DFT results

alpha-V2O5 (space group Pmmn), (001) surface, on: anion by r2SCAN+U -> adsorption energy of H on an anion -0.64 eV
SrCu2Ga(0001) surface (space group R-3m) by r2SCAN+rVV10 -> work function 2.56 eV
Sn3Ge8VTe12 (space group Cm) by r2SCAN+rVV10 (remark: the magnetic order is undecided) -> magnetic moment 0.12 μB/atom
WNi2(110) surface (space group Immm), no spin by DFT (r2SCAN) -> surface energy 2.63 J/m2